NbSi₂ [P6₂22], titanium substitutional on niobium by r²SCAN => Bader charge on Ti 1.27 e, magnetic moment on the Ti atom 0 Bohr magnetons, relaxation volume -1.6 Å³, closest Ti-Si contact 2.58 Å, closest Ti-Nb contact 3.24 Å
bare Ti(0001), surface Ti atom (bonded to H and 10 Ti; 0.2 Å below the adsorbate-free surface's top heavy atom) beside reacted acetylacetone (enol) (split into C5H7O (on Ti), O (on Ti) and H (on Ti)), coverage 0.84 per nm² by r²SCAN on r²SCAN+rVV10 geometries (remark: other products may be lower) => ground-state q_Bader(Ti) 0.04 e, net Bader charge of the core-ionized titanium atom, core-hole charge included -0.50 e